Calculated properties

Formula & Symmetry & System & Theory & Remark & Result \\
\hline
Pt$_{2}$KSe$_{3}$ & No. 166 & on the lattice of RbPt2Se3 & HSE & - & computed smallest direct gap 1.833 eV \\
K$_{3}$Cs$_{3}$TeS$_{2}$Se$_{3}$ & No. 146 & - & HSE & - & formation energy -1.0 eV per atom \\
AgYSrSeTe$_{2}$ & No. 63 & - & GGA-PBEsol & - & aggregate shear-wave velocity V$_{S}$ 2.062 km s⁻¹; Debye temperature derived from elastic moduli 225.9 K \\
PbMn$_{3}$ & No. 194 & - & r²SCAN & - & lowest zone-center optical phonon frequency (negative if imaginary) 68.53 cm-1 \\
Co$_{2}$ZrBa & No. 123 & - & HSE12s & - & computed E$_{gap}$ 0.0 eV \\
ZrHf$_{4}$S$_{9}$Te & No. 156 & - & r²SCAN & doubtful: it includes the strain energy of another functional's geometry & formation energy -1.7 eV per atom \\
In$_{2}$Ca$_{2}$S$_{5}$ & No. 164 & -0.8% biaxial strain in the (0001) plane & rVV10 & - & computed E$_{gap}$ 0.5 eV \\
CuAcF$_{6}$ & No. 12 & at 10 GPa & SevenNet-0 (machine-learned potential) & - & atomic volume 12 Å³/atom \\
Na$_{4}$H$_{2}$O$_{2}$BrCl & No. 6 & - & PBEsol+D3 & - & formation energy -1.8 eV per atom \\
Zn$_{3}$AuMg$_{2}$ & No. 166 & - & GGA-PBEsol & without LO-TO splitting & highest optical phonon frequency at Γ 281 cm-1 \\
PbCd5Te6 & R3 & - & GGA-PBEsol & - & atomic volume 36 Å³/atom \\
SnAlCu & No. 216 & - & GGA-PBEsol & without LO-TO splitting & highest optical phonon frequency at Γ 211 cm-1 \\